Calculated properties

formula; symmetry; theory; result
Ag2Mg3Ca; P6/mmm; r²SCAN; bulk modulus B 46 GPa
Y6CP2Se3; C2/m; r²SCAN; "average partial charge on yttrium by Bader partitioning 1.80 e; average partial charge on carbon by Bader partitioning -2.37 e; average partial charge on phosphorus by Bader partitioning -2.00 e; average partial charge on selenium by Bader partitioning -1.48 e"
FeZrScSi2; C2/m; r²SCAN; "average partial charge on scandium by Bader partitioning 1.53 e; average partial charge on zirconium by Bader partitioning 1.35 e; average partial charge on iron by Bader partitioning -0.48 e; average partial charge on silicon by Bader partitioning -1.20 e"
Rh3CuGa2; P-3m1; r²SCAN; "minimum rhodium–gallium bond distance d_min 2.53 Å; minimum rhodium–copper bond distance d_min 2.59 Å"
C42H22N8O2; C2; r²SCAN+rVV10; "O-site V_zz 14.8 ×10²¹ V/m²; (V_xx − V_yy)/V_zz at the O site 0.65; O quadrupolar coupling constant C_Q (absolute value) 9.16 MHz; highest zero-field quadrupole resonance frequency of the O nuclei 2.57 MHz"
NaNpTaO6; P-31c; r²SCAN shifted to the HSE06 gap; "static refractive index n(0) 2.02; optical permittivity ε_opt 4.09; real refractive index (589 nm) 2.08; birefringence in the long-wavelength limit 0.285; optical anisotropy Δn (589 nm) 0.317; Abbe number (ν_d) 26"
Ba3O5C; I4/mcm; r²SCAN; "band gap pressure coefficient 9.9 meV/GPa; computed dE_g/d ln V -0.89 eV; computed volume deformation potential of the minimum direct band gap -0.89 eV; inverse volume compressibility 89.3 GPa"
MnRb4S4; P42/nmc; r²SCAN+rVV10; "log-log slope of magnetic moment versus volume 0.22; inverse volume compressibility 22.7 GPa"
RuAlBa2O6; Fm-3m; r²SCAN; net spin moment 0.00 μB per atom
MoMgCsF6; Imma; r²SCAN+U; mean atomic spin moment of molybdenum including its induced spin density 3 Bohr magnetons
SnAu3La2; Pmm2; r²SCAN; "electron occupation of the 5d subshell per lanthanum atom 2.1; La 5d-band center vs. E_F (occupied states) -2.72 eV; electron occupation of the 4f subshell per lanthanum atom 0.2; La 4f-band center vs. E_F (occupied states) -2.03 eV; electron occupation of the 5d subshell per gold atom 9.6; Au 5d-band center vs. E_F (occupied states) -4.82 eV"
Al3Au4Ca2Ge; P-4m2; r²SCAN; "C11 126 GPa; C12 48.7 GPa; C13 78.8 GPa; C33 127 GPa; C44 26.2 GPa; C66 23.8 GPa"
Bi3Rh2La; Pmc21; r²SCAN; cell volume per atom 24.3 Å³/atom
Ba4As2O; I4mm; HSE06; "computed lowest direct bandgap 1.23 eV; computed SOC-corrected band gap 1.14 eV"
CoKIO6; P312; r²SCAN shifted to the HSE06 gap; "static refractive index n(0) 1.95; optical permittivity ε_opt 3.81; real refractive index (589 nm) 2.03; birefringence in the long-wavelength limit 0.219; optical anisotropy Δn (589 nm) 0.266; Abbe number (ν_d) 16"
NiY2Te; R3m; r²SCAN+rVV10; "perceptual lightness L* 66; color coordinate a* 5; CIELAB b* -3; colour coordinate C* (CIELAB) 6"